DFT results

Formula  Case  Method  Remark  κ<sub>L</sub> (300 K, defect mass perturbation only) [W/(m·K)]
3C-silicon carbide  bismuth on the carbon site, q = +1, defect density 1×10²⁰ cm⁻³, without phonon-carrier scattering  r2SCAN + T-matrix and Boltzmann transport  this method missed its lab check on dopants that give free carriers  162